{"formula": "orthorhombic Sn2Ni4LuLa3", "sg": "Amm2", "xc": "PET-OMat-S (machine-learned potential)", "formation energy [eV per atom]": -0.55}
{"formula": "Sc2PtPd", "sg": "Fm-3m", "xc": "DFT-PBEsol", "formation energy [eV per atom]": -1.07}
{"formula": "trigonal LuLaO3", "sg": "P3m1", "xc": "DFT-PBEsol", "formation energy [eV per atom]": -3.51}
{"formula": "rhombohedral B2PSb", "sg": "R3m", "xc": "LAK", "remark": "doubtful: it includes the strain energy of another functional's geometry", "formation energy [eV per atom]": 0.12}
{"formula": "β-K2SO4-type Ba2SiO4", "xc": "optB88-vdW", "remark": "doubtful: it includes the strain energy of another functional's geometry", "formation energy [eV per atom]": -3.34, "measured": "formation enthalpy = -3.3874 eV/atom (298 K)"}
{"formula": "orthorhombic IrCoLa", "sg": "Imma", "xc": "r²SCAN+rVV10", "formation energy [eV per atom]": -0.34}
{"formula": "Ti2C", "sg": "P-62m", "xc": "MS-PBEl", "formation energy [eV per atom]": -0.39}
{"formula": "monoclinic Ru5CoTiTa", "sg": "Pm", "xc": "DFT-PBEsol", "formation energy [eV per atom]": -0.16}